TlNBr (P21/c)
functional: r2SCAN+rVV10
average electron effective mass: 1.20 m_e

orthorhombic Ca₂HgF₆ (Immm)
functional: DFT-r2SCAN
average electron effective mass: 0.73 m_e

delta-TaON
functional: DFT-r2SCAN
average electron effective mass: 0.41 m_e

triclinic Ba₂Cu₃F₁₂ (P1̄)
functional: DFT-r2SCAN
average electron effective mass: 1.50 m_e

Fr2Rb2OAt2 (I4/mmm)
functional: r2SCAN+rVV10
average electron effective mass: 0.28 m_e

monoclinic C₁₂H₁₄B₂F₈N₂ (P2₁/c)
functional: r2SCAN+rVV10
average electron effective mass: 17.00 m_e

CaHfF6 (Fm-3m)
functional: DFT-r2SCAN
average electron effective mass: 0.67 m_e

monoclinic NaHfO(PO₄) (C2/c)
functional: DFT-r2SCAN
average electron effective mass: 1.30 m_e